Simulation summary

When ordered Sn0.25Ge0.5Si0.25 (Cm, no. 8) (R3m configuration, 75% heteroatomic pairs) is calculated with GFN1-xTB (tight binding), the volume is 25.6 Å3/atom.